Calculated properties

With a mean-field microkinetic model on r2SCAN+rVV10//rev-vdW-DF2 (worse than guessing on published processes), we obtain for thermal ALD of Ir on Ir(111) from Ir(CH2CHCH2)(CO)3, then O3 (doses: 10 Pa for 2 s then 100 Pa for 10 s, with 5 s purges) (remark: this model missed its lab check; the model has no sink for the precursor's carbon, so any that stays limits growth; saturation is unsure, as dense layers rebuild the surface; self-limited growth) a net Ir deposition per ALD cycle at 100 °C of 5.1 atoms/nm².